When the (100) surface of LaInF6 in Fm-3m (ending in F over LaInF4, from the bulk band edges) is calculated with DFT-r2SCAN, the ionization potential is 10.82 eV.
When the (10-10) face of Ca3Ga3SbSi2O14 in P321 (O-terminated, with Ca beneath, from the bulk band edges) is calculated with DFT-HSE06, the ionization potential is 8.92 eV.
We ran DFT-HSE06 on the (110) surface of MgCdGe2As4 in I-4 (ending in As over CdGe, from the bulk band edges) and found that its ionization potential is 5.37 eV.
When the (100) surface of SrGe2B2O8 in Pnma (ending in O (out of 3 O) over 2 B, 2 O (out of 3 O) and 2 O, from the bulk band edges) is calculated with DFT-r2SCAN, the ionization potential is 7.15 eV.
We ran r²SCAN+rVV10 on the (10-11) face of Cs3Y2Br9 in R-3c (terminated by Br (out of CsBr2), with Br, CsBr (out of CsBr2) and Y beneath, from the bulk band edges) and found that its ionization potential is 7.23 eV.
When the (001) face of Ba3In2P4 in C2/c (terminated by half a layer of Ba, with In beneath, from the bulk band edges) is calculated with DFT-HSE06, the ionization potential is 3.66 eV.
When the (210) surface of Ba2HfTe2S2 in I4/mmm (ending in Ba2HfTe2S2 over Ba2HfTe2S2, from the bulk band edges) is calculated with r²SCAN+rVV10, the ionization potential is 4.76 eV.
When the (010) face of RbCdZrF7 in Cmcm (terminated by half a layer of Rb, with F beneath, from the bulk band edges) is calculated with DFT-HSE06, the ionization potential is 8.40 eV.
When the (001) surface of GdTaO4 in P2/c (ending in O over O and GdTa, from the bulk band edges) is calculated with DFT-r2SCAN, the ionization potential is 7.79 eV.
When the (001) face of double perovskite Ca2NiWO6 (Ca2O2-terminated, with 2 O beneath, from the bulk band edges) is calculated with r²SCAN+U, the ionization potential is 4.81 eV.
When the (110) face of KDy(CO3)2 in C2/c (O-terminated, with K beneath, from the bulk band edges) is calculated with DFT-HSE06 (remark: 4f levels left out), the ionization potential is 8.02 eV.
When the (110) surface of MgCrO4 in C2/m (ending in O over O and Mg, from the bulk band edges) is calculated with DFT-HSE06, the ionization potential is 8.07 eV.
When the (10-2) surface of AgZnNiF6 in C2/c (ending in F over 2 F, F, AgZnNi and 2 F, from the bulk band edges) is calculated with r²SCAN+U, the ionization potential is 7.31 eV.
We ran DFT-HSE06 on the (10-2) surface of BiMgVO5 in P21/c (ending in half a plane of O over half a plane of O and Mg, from the bulk band edges) and found that its ionization potential is 8.24 eV.
When the (001) face of LiReO4 in P-1 (terminated by 3 O, with Li beneath, from the bulk band edges) is calculated with DFT-HSE06, the ionization potential is 9.41 eV.
When the (11-20) face of Sr3Co(CN)3 in P63/m (terminated by N (out of SrN), with Sr (out of SrN), N (out of SrN), C, Sr (out of SrN) and SrCN beneath, from the bulk band edges) is calculated with DFT-HSE06, the ionization potential is 2.65 eV.